Computed values

| Compound | Space group | Case | Method | Result | observed |
|---|---|---|---|---|---|
| MnZnS₂ | Cm | Mg(Zn), 1 in 8 | MACE-MPA-0 (machine-learned potential) | energy of substitution -1.3 eV | - |
| TiTaSi₂ | Immm | (100) facet, 3.6 Å film | PW91 | work function Φ 3.7 eV | - |
| In₂AlGaZn₂O₈ | R3m | - | r2SCAN | directionally averaged hole effective mass (harmonic mean) 1.531 m0 | - |
| ZrSc2N3 | Immm | - | PET-OMat-S (machine-learned potential) | transverse acoustic velocity vT in polycrystalline form 5.401 km s⁻¹; θD from elastic constants 782.2 K | - |
| Al₃InAsSb₃ | Pm | - | PBEsol | E_f -0.1 eV/atom | - |
| RuNiAl6 | P-6m2 | (11-20) surface, 8.4 Å film | PBE | D(E) averaged from about 0.2 eV below to about 0.2 eV above EF 0.337 states/eV per atom | - |
| diamond cubic Si | - | neutral V(Si), 32-atom cell, from the pure elements | spline MEAM (force field) | E_form 3.8 eV | Si (Fd-3m): vacancy formation energy = 3.6 eV (error 0.2 eV) |
| Hf₅NbC₆ | P-3m1 | - | r2SCAN | a 3.260 Å; c-axis lattice parameter 15.98 Å | - |